We ran PET-OMat-S (machine-learned potential) on wurtzite ZnS (P63mc) (started as wurtzite) and found that its total energy with respect to the P63mc structure (form 1) is 2.04 meV atom⁻¹.
We ran DFT (LDA) on 3C-SiC (remark: doubtful: it includes the strain energy of another functional's geometry) and found that its total energy with respect to the P63mc structure (form 1) is 1.23 meV atom⁻¹.